HSE06 run on cubic yttrium sesquioxide [Ia3̄], complex formed by a nitrogen atom occupying an oxygen lattice site and a vacant oxygen site, charge 0, spin 1/2, about C1 symmetry, nucleus: O with 4 Y at 2.18 to 2.35 Å, 6.21 Å from the atom with the most spin finished: principal ¹⁷O hyperfine value (smallest in size) = -7.85 MHz, principal ¹⁷O hyperfine value (middle in size) = -7.87 MHz, principal ¹⁷O hyperfine value (largest in size) = -12.1 MHz, core-polarization part of the isotropic ¹⁷O hyperfine coupling = 0.95 MHz
HSE06 run on m-hafnium(IV) oxide, complex formed by a magnesium atom occupying a hafnium lattice site and a sulfur atom occupying an oxygen lattice site, charge +1, spin 1/2, on the O site with 3 Hf at a mean 2.08 Å, about C1 symmetry, nucleus: O with 3 Hf at 2.07 to 2.13 Å and 1 S at 2.36 Å, 2.36 Å from the atom with the most spin (remark: this charge is never the stable one) finished: principal ¹⁷O hyperfine value (smallest in size) = -5.65 MHz, principal ¹⁷O hyperfine value (middle in size) = -6.49 MHz, principal ¹⁷O hyperfine value (largest in size) = -36.0 MHz, core-polarization part of the isotropic ¹⁷O hyperfine coupling = 7.67 MHz